Compound; Symmetry; Theory; Remark; Calculated VBM–CBM gap [eV]
V2(HPO4)3(PO4); P1; HSE06; -; 2.26
Cs3BiSb2O6; P-3m1; HSE06; -; 2.30
Na2CeMgTe4; P2/m; r2SCAN+rVV10; -; 0.66
SrP5; Pnma; HSE06; -; 0.00
K2LiAlBi2; Ibam; HSE06; -; 1.24
RbCrW2O8; P-3m1; HSE06; -; 4.68
C4H8Cl3NO; Cc; HSE06; -; 5.25
KLiTmF5; P21/c; HSE06; 4f levels left out; 9.57
Ba7CuFe6F34; C2/m; r2SCAN+U; -; 1.64
Sr2CuGe2O7; P-421m; HSE06; -; 3.81
TmMoO4Br; P-1; HSE06; 4f levels left out; 2.97
FrHgSn; Cm; HSE06; -; 0.00
Cs2ZnH4; Pnma; HSE06; -; 4.96
Cs4AmO6; R-3c; HSE06; -; 2.42
Sc2H4S; R-3m; HSE06; -; 0.25
BaPtNpO6; P312; HSE06; -; 2.96
C12H19N3O3; P21; HSE06; -; 5.34
lautite (CuAsS); Pnma; HSE06; -; 0.58
Pb2Bi2S5; P-3m1; r2SCAN+rVV10; -; 1.04
DyY3V4O16; C222; HSE06; 4f levels left out; 4.49
C12H16ClCuN4O5; P-1; r2SCAN+rVV10; -; 3.63
CsTlPbS2; C2/m; HSE06; -; 1.76
RaSrCl4; P4/mmm; HSE06; -; 6.33
ordered SrTe0.5S0.5; P4/mmm; HSE06; -; 2.72
MnTiSb2O8; Cmmm; HSE06; -; 1.68
ordered FrI0.25Cl0.75; Cmmm; r2SCAN+rVV10; -; 4.17
In4GeSb2Te; I-42m; HSE06; -; 0.39
NiAsSe; P21/c; r2SCAN; -; 0.00
MgCu4Sb2; P42/mnm; HSE06; -; 0.00
CoClF2; P-1; HSE06; -; 3.30
ZnAlON; Pca21; r2SCAN; -; 1.84
K3AgPu2Se6; C2/m; r2SCAN+rVV10; -; 0.45